{"compound": "InPdO2", "space_group": "R-3m, No. 166", "method": "GGA-PBEsol", "lowest optical phonon at the zone centre (negative if imaginary) [cm⁻¹]": 122.2}
{"compound": "Ir2ZrCa", "space_group": "P4/mmm, No. 123", "method": "PET-OMat-S (machine-learned potential)", "lowest optical phonon at the zone centre (negative if imaginary) [cm⁻¹]": 83.39}
{"compound": "Sr2MgSb2", "space_group": "P-3m1, No. 164", "method": "GGA-PBEsol", "lowest optical phonon at the zone centre (negative if imaginary) [cm⁻¹]": 64.09}
{"compound": "HfZr2Co3Zn3In3", "space_group": "Imm2", "system": "+1.5% biaxial strain in the (001) plane", "method": "PET-MAD-S 1.6 (machine-learned potential)", "lowest optical phonon at the zone centre (negative if imaginary) [cm⁻¹]": 44.63}